Simulation summary

r2SCAN ΔSCF on r2SCAN+rVV10 geometries predicts that an O atom (bonded to H and C, and to Al of the surface) of intact adsorbed iPrOH on amorphous Al2O3 with a surface OH density of 7.2 nm⁻² (areal coverage of 0.90 per square nanometer) (remark: not checked against measurements; one small patch, and a learned potential made the glass; the surface is metastable, as it has a lower form) has a core-level O 1s binding-energy shift (relative to O bonded to H and C in gaseous iPrOH) of 0.96 eV, an initial-state part of the O 1s shift (relative to O bonded to H and C in gaseous iPrOH) of 2.17 eV and a final-state (screening) part of the O 1s shift (relative to O bonded to H and C in gaseous iPrOH) of -1.21 eV. r2SCAN ΔSCF gives an O atom (of a hydroxyl; neighbours Zn at 2.05 Å (which has 4 O), Zn at 2.06 Å (5 O), In at 2.18 Å (6 O); H at 0.999 Å; 1.0 Å from the defect) at interstitial H (charge -1; as a hydroxyl; nearest metals Zn at 2.4 Å, Zn at 2.5 Å, Zn at 2.5 Å, Ga at 2.7 Å and In at 2.8 Å) in amorphous In-Ga-Zn-O (In:Ga:Zn = 5:1:6) (remark: a learned potential made the glass; it may ionize in a larger cell; metals trap two of the electrons, and in HSE06 such forms are almost never as stable as charge +1; includes a lasting rearrangement of the glass; without the cell's charged background, about 0.2 eV higher per unit of positive charge) an O 1s chemical shift in binding energy, referenced to the average of all O sites in the defect-free film of 0.62 eV. HSE06 ΔSCF on r2SCAN+rVV10 geometries predicts that an O atom (in C2H7OSi; bonded to H and Si; accepting an H bond from O, donating an H bond to O) of the adsorbed product of the step O-SiMe2(NMe2)* + H2O → O-SiMe2(OH)* + HNMe2 (earlier: SiMe2(NMe2)2 binds at O-H and loses NMe2 as HNMe2) on α-cristobalite SiO2(101) with 4.9 single silanols per nm² (coverage 0.61 per nm²) (remark: not checked against measurements; the product may have lower forms) has an oxygen 1s core-electron binding energy shift (ΔCEBE) from O bonded to 2 H in gaseous H2O of -1.86 eV. PBEsol ΔSCF on r2SCAN geometries gives the complex formed by a hydrogen interstitial and a substitutional oxygen impurity at the arsenic site in ZB GaAs (charge +2, atom: O with 1 H at 0.98 Å and 2 Ga at 2.05 to 2.06 Å, part of the defect) (remark: such values missed their lab check; one k-point can split like atoms by about 0.3 eV; less sure, as charge may have moved towards the hole) an O 1s core-level binding energy shift relative to substitutional O on the As site in charge state +1 of 1.50 eV.